Computed values

- CuAl₂ intermetallic in #140, iridium atoms randomly occupying copper lattice sites, 11.9 per 100 lattice sites, or 36% of the Cu sites: DFT-PBEsol shortest Ir–Ir distance 2.57 Å, minimum Ir–Cu nearest-neighbor distance 2.39 Å, minimum Ir–Al nearest-neighbor distance 2.48 Å, shortest Cu–Cu distance 2.28 Å, minimum Cu–Al nearest-neighbor distance 2.49 Å, shortest Al–Al distance 2.69 Å